Q: What does r²SCAN+rVV10 give for the band of the wag of NH2 bonded to Hf and Si (one mode per cell) at the reacting site after the step N-H* + Hf(NEtMe)4 → N-Hf(NEtMe)3* + HNEtMe on SiO<sub>2</sub>(101) (α-cristobalite, 4.9 NH<sub>2</sub>/nm²) (1.6 nm² cell) (remark: one of several forms of this termination; the product may have lower forms)?
A: The share of the named motion in the band is 60 %.

Task: estimate the r²SCAN+rVV10 result for the band of the rock of GeH2 bonded to Ge and Si (mixed with the rock of GeH2 bonded to Ge; motion of the slab's own bonds; one mode per cell) at the reacting site after the step Ge2H6(g) → Ge2H5* + H* (at neighbouring atoms of two dimers in one row (bare Si and bare Si)) on clean Si(001)-(2×1) surface (2.4 nm² cell) (remark: the product may have lower forms; less sure, as it couples to atoms that were held).
Answer: share of the named motion in the band 36 %

Task: estimate the r²SCAN+rVV10 result for the band of the Si-N stretch of NH2 bonded to Si (mixed with the motion of the slab's own bonds; one mode per cell) at the reacting site after the step N-MoF5* + NH3 → N-MoF4(NH2)* + HF (earlier: MoF6 binds at N-H and loses F as HF; one surface proton had also moved) on β-Si<sub>3</sub>N<sub>4</sub>(0001) with NH<sub>2</sub> and NH coverages of 6.0 and 6.0 nm⁻² (1.5 nm² cell) (remark: the product may have lower forms; less sure, as it couples to atoms that were held).
Answer: share of the named motion in the band 69 %